## MgZrF6 (Fm-3m), Lu substituting for Zr, 1 in 4
DFT-PBEsol results
M_tot per cell: 1 Bohr magnetons
largest local magnetic moment (spin contribution): 0.162 Bohr magnetons

## orthorhombic AgS2Sb (100) (Pnma), 12.3 Å thick film
DFT-HSE06 results
calculated Eg: 1.3 eV
experiment: bulk AgS2Sb (phase not stated): band gap 1.73 eV

## tetragonal Bi4Pt4Ti3 (I-42m)
DFT-HSE06 results
formation enthalpy: -0.7 eV/atom

## monoclinic Ag2CdS4Sn (Pm), neutral Ag self-interstitial, 32-atom cell, chemical potentials of the pure elements
DFT (LDA) results
E_f: 0.7 eV